When TbMn$_4$Al$_8$ (I4/mmm) is calculated with r²SCAN, the electrons per atom (filled shells, Tb 5d) is 2.4, the band centre from the Fermi level (filled shells, Tb 5d) is -2.50 eV, the electrons per atom (filled shells, Mn 3d) is 5.8, the band centre from the Fermi level (filled shells, Mn 3d) is -2.40 eV, the electrons per atom (filled shells, Al 3p) is 2.3 and the band centre from the Fermi level (filled shells, Al 3p) is -3.63 eV.
When Ag3CrSe4 (P-43m) is calculated with r2SCAN+rVV10 (remark: metallic, and in good metals electrons carry most of the heat), the bulk over shear modulus is 5.31, the longitudinal sound speed is 2.37 km/s, the transverse sound speed is 0.92 km/s, the mean sound speed is 1.04 km/s, the Debye temperature is 101 K and the minimum lattice thermal conductivity is 0.25 W/(m K).